RbKPdTeO5 (C2/m) by r²SCAN => elongation of the equilibrium shape 2.44, flatness of the equilibrium shape 1.29, share of the equilibrium shape on its main form of face 28 %, mean surface energy of the equilibrium shape 0.47 J/m², formation energy of a 5 nm particle -1.248 eV per atom, sphericity of the equilibrium shape 0.82
Rb2Cs4C32Te9 (Pmm2, no. 25) by r2SCAN+rVV10 => elongation of the equilibrium shape 1.05, flatness of the equilibrium shape 9.62, share of the equilibrium shape on its main form of face 82 %, mean surface energy of the equilibrium shape 0.35 J/m², sphericity of the equilibrium shape 0.45
InW17As2 (I-4m2, no. 119) by r²SCAN (remark: with most of the surface rearranged) => elongation of the equilibrium shape 1, flatness of the equilibrium shape 10.35, share of the equilibrium shape on its main form of face 84 %, mean surface energy of the equilibrium shape 0.64 J/m², sphericity of the equilibrium shape 0.43
beta-Si3N4 by r²SCAN (remark: with most of the surface rearranged) => elongation of the equilibrium shape 1.37, flatness of the equilibrium shape 1, share of the equilibrium shape on its main form of face 59 %, mean surface energy of the equilibrium shape 2.49 J/m², formation energy of a 5 nm particle -1.073 eV per atom, sphericity of the equilibrium shape 0.92 [experiment: Si3N4 (phase not stated): mean surface energy 1.8 J/m² (clean powder surface)]
Ca5Ir2ICl (R3m) by r²SCAN => elongation of the equilibrium shape 1, flatness of the equilibrium shape 2.21, share of the equilibrium shape on its main form of face 41 %, mean surface energy of the equilibrium shape 0.36 J/m², formation energy of a 5 nm particle -0.696 eV per atom, sphericity of the equilibrium shape 0.84
BaCaCoN2 (C2/m) by r²SCAN => elongation of the equilibrium shape 1.04, flatness of the equilibrium shape 1.33, share of the equilibrium shape on its main form of face 31 %, mean surface energy of the equilibrium shape 0.61 J/m², formation energy of a 5 nm particle -0.563 eV per atom, sphericity of the equilibrium shape 0.90
calciotantite (Ta4CaO11) by r²SCAN => elongation of the equilibrium shape 1.43, flatness of the equilibrium shape 1, share of the equilibrium shape on its main form of face 50 %, mean surface energy of the equilibrium shape 1.22 J/m², formation energy of a 5 nm particle -3.091 eV per atom, sphericity of the equilibrium shape 0.94
IrO2 (Pa-3) by r²SCAN => elongation of the equilibrium shape 1, flatness of the equilibrium shape 1, mean surface energy of the equilibrium shape 1.92 J/m², formation energy of a 5 nm particle -0.715 eV per atom, sphericity of the equilibrium shape 0.92
Mn5Si3-type Y5Si3 by r²SCAN => elongation of the equilibrium shape 1, flatness of the equilibrium shape 1.25, share of the equilibrium shape on its main form of face 26 %, mean surface energy of the equilibrium shape 1.31 J/m², formation energy of a 5 nm particle -0.534 eV per atom, sphericity of the equilibrium shape 0.97
Mn5KGe3 (Cmcm, no. 63) by r²SCAN => elongation of the equilibrium shape 1.04, flatness of the equilibrium shape 1.15, share of the equilibrium shape on its main form of face 34 %, mean surface energy of the equilibrium shape 0.98 J/m², formation energy of a 5 nm particle -0.015 eV per atom, sphericity of the equilibrium shape 0.93
Sc3Ho2Se6 (C2/m, no. 12) by r²SCAN => elongation of the equilibrium shape 1.01, flatness of the equilibrium shape 1, share of the equilibrium shape on its main form of face 66 %, mean surface energy of the equilibrium shape 0.53 J/m², formation energy of a 5 nm particle -1.905 eV per atom, sphericity of the equilibrium shape 0.81
Sn4Sc4Ba5NaRb (I4mm, no. 107) by r2SCAN+rVV10 => elongation of the equilibrium shape 1, flatness of the equilibrium shape 3.14, share of the equilibrium shape on its main form of face 62 %, mean surface energy of the equilibrium shape 0.37 J/m², formation energy of a 5 nm particle -0.386 eV per atom, sphericity of the equilibrium shape 0.73
Sc27GeN24 (P3m1, no. 156) by r²SCAN => elongation of the equilibrium shape 1, flatness of the equilibrium shape 2.12, share of the equilibrium shape on its main form of face 53 %, mean surface energy of the equilibrium shape 2.09 J/m², formation energy of a 5 nm particle -1.797 eV per atom, sphericity of the equilibrium shape 0.78
Hf6Ga3Ge6SiTe2 (Imm2) by r2SCAN+rVV10 => elongation of the equilibrium shape 1.03, flatness of the equilibrium shape 5.74, share of the equilibrium shape on its main form of face 75 %, mean surface energy of the equilibrium shape 0.59 J/m², formation energy of a 5 nm particle -0.464 eV per atom, sphericity of the equilibrium shape 0.58
Y3C4 (P4/mnc, no. 128) by r²SCAN => elongation of the equilibrium shape 1.25, flatness of the equilibrium shape 1, share of the equilibrium shape on its main form of face 42 %, mean surface energy of the equilibrium shape 1.35 J/m², formation energy of a 5 nm particle -0.308 eV per atom, sphericity of the equilibrium shape 0.91
Bi5Ge2O12 (C2/m, no. 12) by r²SCAN => elongation of the equilibrium shape 1.11, flatness of the equilibrium shape 1.23, share of the equilibrium shape on its main form of face 27 %, mean surface energy of the equilibrium shape 0.41 J/m², formation energy of a 5 nm particle -1.337 eV per atom, sphericity of the equilibrium shape 0.90
TaCsF6 (R-3m, no. 166) by r²SCAN => elongation of the equilibrium shape 1.14, flatness of the equilibrium shape 1
Nb8Ba5K2O26 (Immm, no. 71) by r²SCAN => elongation of the equilibrium shape 1.03, flatness of the equilibrium shape 3.09, share of the equilibrium shape on its main form of face 62 %, mean surface energy of the equilibrium shape 0.53 J/m², formation energy of a 5 nm particle -2.968 eV per atom, sphericity of the equilibrium shape 0.73
HgGeTe (P3m1, no. 156) by r2SCAN+rVV10 => elongation of the equilibrium shape 1, flatness of the equilibrium shape 1.07, mean surface energy of the equilibrium shape 0.38 J/m², formation energy of a 5 nm particle 0.102 eV per atom, sphericity of the equilibrium shape 0.97
TaSc3N4 (Cmmm, no. 65) by r²SCAN => elongation of the equilibrium shape 1.04, flatness of the equilibrium shape 1.01, mean surface energy of the equilibrium shape 1.50 J/m², formation energy of a 5 nm particle -1.843 eV per atom, sphericity of the equilibrium shape 0.81
Pb2Ti6O (P-3m1, no. 164) by r²SCAN => elongation of the equilibrium shape 1.08, flatness of the equilibrium shape 1, share of the equilibrium shape on its main form of face 43 %, mean surface energy of the equilibrium shape 1.28 J/m², formation energy of a 5 nm particle -0.590 eV per atom, sphericity of the equilibrium shape 0.92
L12-ordered AgCu3 by r²SCAN => elongation of the equilibrium shape 1, flatness of the equilibrium shape 1, share of the equilibrium shape on its main form of face 49 %, mean surface energy of the equilibrium shape 1.37 J/m², formation energy of a 5 nm particle 0.240 eV per atom, sphericity of the equilibrium shape 0.95
NaMg6AlGe3O14HF (P-1, no. 2) by r²SCAN => elongation of the equilibrium shape 1.04, flatness of the equilibrium shape 4.34, share of the equilibrium shape on its main form of face 68 %, mean surface energy of the equilibrium shape 0.67 J/m², formation energy of a 5 nm particle -2.472 eV per atom
Ta8InTe (P4/nmm) by r2SCAN+rVV10 => elongation of the equilibrium shape 1, flatness of the equilibrium shape 7.13, share of the equilibrium shape on its main form of face 79 %, mean surface energy of the equilibrium shape 0.69 J/m², formation energy of a 5 nm particle 0.117 eV per atom, sphericity of the equilibrium shape 0.52